Calculated properties

Compound & Space group & Method & Remark & Mixing enthalpy with respect to I4/mmm BaMgAg and I4/mmm SrMgAg [meV atom⁻¹] \\
\hline
ordered Ba₀.₅Sr₀.₅MgAg & Fmm2, orthorhombic & LDA & doubtful: it includes the strain energy of another functional's geometry & 0.450 \\